Simulation summary

DFT-PBEsol predicts that the (101) surface of Ru2PtAl3 [P4/mmm] (11.4 Å thick film) has a work function of 4.00 eV.